We ran MACE-MPA-0 (machine-learned potential) on monoclinic Ru2O5 (C2/m) and found that its formation energy per atom is -0.96 eV atom⁻¹.